Simulation summary

compound & case & functional & remark & segregation energy (segregated site minus most favorable site in bulk CoSi2) [eV] \\
\hline
interstitial oxygen in the asymmetric Σ17 (1 -5 5)/(-7 -1 1) boundary with 61.9° misorientation in fluorite-structured CoSi2 & rank 26 among 77 sites, lowest MLIP energy first, solute density 0.99 nm⁻² & PBEsol & not checked against measurements; may depend on the cell's size & -0.25 \\